DFT results

| compound | case | method | remark | initial-state Ga 1s core-level binding energy shift relative to the Ga average in the defect-free film [eV] | Ga 1s binding energy shift in the initial-state approximation, relative to the same atom without the defect [eV] |
|---|---|---|---|---|---|
| a-InGaZnO4 (low density, 4.75 g/cc) | Ga atom (bonded to 4 O; 2.92 Å from the defect) at interstitial H (charge -1; as a hydroxyl; nearest metals Zn at 2.5 Å, In at 2.7 Å, In at 2.7 Å, Ga at 2.9 Å and Ga at 3.6 Å) | r²SCAN | not checked against measurements; a learned potential made the glass; it may ionize in a larger cell; metals trap two of the electrons, and in HSE06 such forms are almost never as stable as charge +1; without the cell's charged background, about 0.2 eV higher per unit of positive charge; with the core hole its sign may differ | -0.60 | -0.44 |